Computed values

LDA predicts that Cu2AgIr (P2/m) has a mean atomic volume of 13.1 Å³ per atom.

HSE06 gives AuInO2 (P6_3/mmc) a formation energy per atom of -1.00 eV atom⁻¹.

r2SCAN0 predicts that Si4C3Ge (I-42m) (at 2.5 GPa) has a calculated minimum vertical band gap of 1.597 eV.

PET-OMat-S (machine-learned potential) predicts that ZrHfAsP (P6_3mc) (remark: without LO-TO splitting) has a top zone-centre optical mode of 373 1/cm.

r²SCAN gives Rb2H2S (C2/c) (on the lattice of K2H2S) a static dielectric constant of 5.7.

PBEsol gives Al2GaZr (I4/mmm) a bulk modulus B0 of 110 GPa.

MACE-MPA-0 (machine-learned potential) predicts that MgIr2 (Fd-3m) has a bulk modulus B0 of 176 GPa.

HSE06 predicts that SrLiBi (P-6m2) has an electron band mass of 0.52 m_0.

HSE06 gives CrAl2Ga2 (Fmmm) a mean atomic volume of 17.6 Å³ per atom.

r2SCAN+D3(BJ) predicts that IrSF (P3m1) (at 4 GPa) has a frequency of the lowest Γ-point optical mode (negative values denote imaginary frequencies) of 269.7 1/cm.

MN15 predicts that AlPSe3 (C2/m) has a calculated band gap of 3.22 eV.

r²SCAN predicts that Rh2Fe2Ba2As3P (C2) (remark: without LO-TO splitting) has a top zone-centre optical mode of 407 1/cm.